Calculated properties

dissociation CH<sub>3</sub>CH<sub>2</sub>I* → C<sub>2</sub>H<sub>5</sub>* + I* on the Mo(110) surface precovered with 1.1 toluene molecules per nm², A = 1.75 nm²; rev-vdW-DF2 (remark: further bonds break past the saddle); breaking C-I bond distance at the TS 2.76 Å; absolute value of the transition-state imaginary frequency, frozen slab 73 cm⁻¹; transition-state net Bader charge of the adsorbate -0.43 e; ZPE correction to E<sub>a</sub>,fwd -0.11 eV